Computed values

compound; space group; system; theory; remark; result
Ca2ZrPbO6; R3, No. 146; -; HSE06; -; average electron effective mass 0.66 m_e
Cd5STe4; Cm, No. 8; -; r2SCAN+D4; -; calculated Eg^dir 1.019 eV
In2TeSe; -; sheet; HSE06; doubtful; IP 6.19 eV
ScTi2VO6; R3, No. 146; neutral Ti monovacancy (v_Ti) (site 1 of 2), 40 atoms/cell; r²SCAN; -; "average nearest-neighbor outward relaxation at the defect site 0.219 Å; max. displacement of host atoms 0.400 Å"
In6Ga2As5Sb3; Pm, No. 6; Si atom occupying an As lattice site (SiAs) (site 3 of 5), on 1 of 10 sublattice sites; LDA; doubtful: it includes the strain energy of another functional's geometry; substitution energy E_sub 1.11 eV
Mo5B2P; Fmmm, No. 69; Ga atom occupying a B lattice site (GaB), on 1 of 8 sublattice sites; PET-OMAD-S (machine-learned potential); -; substitution energy E_sub 2.28 eV
Ra2ScSbO6; Fm-3m, No. 225; Hf atom occupying a Sc lattice site (HfSc), on 1 of 4 sublattice sites; r²SCAN; doubtful; substitution energy E_sub 1.41 eV
Pt4InP; P4/mmm, No. 123; neutral P monovacancy (VP), 24 atoms per supercell, pure elements as reference; PBEsol; -; formation enthalpy 3.21 eV
(001)-oriented Sn3TeSe3 surface; P21/m, No. 11; thickness t = 11.6 Å; HSE06; -; work function Φ 4.57 eV
Mg2MnCl6; -; S atom occupying a Cl lattice site (SCl) (next to 1 Mg and 2 Mn) in a sheet, on 1 of 18 sublattice sites; PBEsol; -; "total spin moment per cell 14 Bohr magnetons; max. atomic spin moment ms 4.419 Bohr magnetons"
Rb2NaMnF6; I4/mmm, No. 139; Ni atom occupying a Mn lattice site (NiMn), on 1 of 4 sublattice sites; N12; -; "total spin moment per cell 13.03 Bohr magnetons; max. atomic spin moment ms 3.335 Bohr magnetons"
Pb2SnS2Se; P-3m1, No. 164; -; SevenNet-l3i5 (machine-learned potential); -; K0 51 GPa
CoPdSi4; R-3m, No. 166; -; MACE-MPA-0 (machine-learned potential); -; K0 171 GPa
BaPb3V2O8; Amm2, No. 38; -; PBEsol; -; V/N 13.6 Å3/atom
Ir6Zn5Ge; Cmmm; neutral Zn vacancy (site 3 of 3), 36-atom cell, from the pure elements; MACE-MPA-0 (machine-learned potential); -; formation enthalpy 2.07 eV
RbAgPtF6; P312; O substituting for F, 5.56% O; PBEsol; -; "total spin moment per cell 1 Bohr magnetons; max. atomic spin moment ms 0.415 Bohr magnetons"
Ru5Co7; P-6m2, No. 187; -; PET-OMat-S (machine-learned potential); -; K0 217 GPa
V3S2; I4/mmm, No. 139; -; rVV10; -; ΔEf -0.76 eV atom⁻¹
(110)-oriented Ti3Au5 surface; P4/mmm, No. 123; thickness t = 12.0 Å; r²SCAN; -; net magnetization 0.38 μB/atom
MgBeGe2P3Sb; P1, No. 1; -; r²SCAN; -; V/N 21.6 Å3/atom
Sn2Ge6Se6TeS; Imm2, No. 44; -; PBEsol; -; "R(589 nm) 71.75 %; optical constant n at 589 nm 4.421; extinction coefficient κ (λ = 589 nm) 5.763; optical constant n at 193 nm 1.266; extinction coefficient κ (λ = 193 nm) 1.910"
AlB2N3; P63/mcm, No. 193; sheet, 2 ML; HSE06; -; calculated band gap 4.68 eV
(100)-oriented Pt2ZnGa2 surface; P4/mbm, No. 127; thickness t = 3.5 Å; r2SCAN+SOC; -; work function Φ 4.57 eV
Ta2W2O11; R-3m, No. 166; Hf atom occupying a Ta lattice site (HfTa), on 1 of 4 sublattice sites; r2SCAN+D3(BJ); -; "total spin moment per cell 1 Bohr magnetons; max. atomic spin moment ms 0.266 Bohr magnetons"